{"compound": "InGa6Sb7", "space_group": "P1", "system": "V_Ga⁰ (site 1 of 6), relative to the pure elements, supercell of 28 atoms", "method": "r2SCAN", "remark": "doubtful", "energy of formation [eV]": 2.36}
{"compound": "VRh2Pt (100) surface", "space_group": "Ama2", "system": "t_film = 6.5 Å", "method": "r²SCAN+SOC", "work function Φ [eV]": 5.22}
{"compound": "In5GaN6", "space_group": "P2", "system": "Al_In (site 2 of 3), on 1 of 10 sublattice sites", "method": "HSE06", "theoretical largest energy gap near the Fermi level [eV]": 1.053, "theoretical HOMO-LUMO gap [eV]": 1.053}
{"compound": "In2Ga4Te3S3", "system": "free-standing 2D crystal", "method": "TASK", "remark": "doubtful", "electron affinity (EA) [eV]": 3.53}
{"compound": "Hf2Sb (001) surface", "space_group": "I4/mmm", "system": "t_film = 18.9 Å", "method": "HSEsol", "theoretical band gap [eV]": 0.00}
{"compound": "Ti2PdS6", "space_group": "P-1", "system": "free-standing 2D crystal, number of layers: 2", "method": "MS-B86bl", "electron affinity (EA) [eV]": 5.10}
{"compound": "RhCo2Pt (100) surface", "space_group": "I-4m2", "system": "t_film = 3.7 Å", "method": "HSE06", "remark": "doubtful: it includes the strain energy of another functional's geometry", "γ_surf [J m-2]": 1.82}
{"compound": "MnFeAl (100) surface", "space_group": "P4/nmm", "system": "t_film = 11.2 Å", "method": "PBEsol", "net spin moment [μB per atom]": 0.96}
{"compound": "MgZn6Te7", "space_group": "R3m", "method": "r2SCAN", "lattice parameter along the a axis [angstrom]": 4.352, "c-axis length [angstrom]": 74.93}
{"compound": "ordered Sc0.5Al0.5N", "space_group": "R3m", "system": "V_Sc⁰ (site 1 of 2), calculated in a cell of 32 atoms", "method": "GW (G0W0@HSE06)", "theoretical HOMO-LUMO gap [eV]": 1.454}
{"compound": "Cs2U2O7 (caesium diuranate)", "space_group": "C2/m", "system": "V_O⁰ (4-fold site), calculated in a cell of 33 atoms", "method": "PBEsol", "highest spin moment of any atom [Bohr magnetons]": 0.750}
{"compound": "HfCrAl6", "space_group": "P4/mmm", "system": "V_Cr⁰, relative to the pure elements, supercell of 32 atoms", "method": "PET-OMat-S (machine-learned potential)", "energy of formation [eV]": 1.09}
{"compound": "ordered Al1.25Ga0.75GeO5", "space_group": "P1", "method": "OFR2", "remark": "doubtful: it includes the strain energy of another functional's geometry", "E_mix (ref. Ga2GeO5 and Al2GeO5, both Pnnm) [meV per atom]": 2.187}
{"compound": "TiS3 (titanium trisulphide)", "space_group": "P2_1/m", "system": "Pd_Ti, on 1 of 8 sublattice sites", "method": "SOGGA", "remark": "doubtful: it includes the strain energy of another functional's geometry", "ΔE_sub [eV]": 4.43}
{"compound": "Zr2In (10-10) surface", "space_group": "P6_3/mmc", "system": "t_film = 8.7 Å", "method": "r2SCAN", "density of electronic states g(E) within roughly 0.2 eV on either side of the Fermi level [states/eV per atom]": 1.430}
{"compound": "HfZrTi4N6", "space_group": "P3m1", "system": "F substituting for N (site 2 of 6), 1 in 24", "method": "TM", "remark": "doubtful: it includes the strain energy of another functional's geometry", "ΔE_sub [eV]": 0.45}